Calculated properties

[MACE-MPA-0 (machine-learned potential)] Mo2As2P in Imm2, Imm2 order with 10% unlike pairs: energy per atom referenced to the Imm2-ordered phase with 30% unlike pairs = 11.26 meV atom⁻¹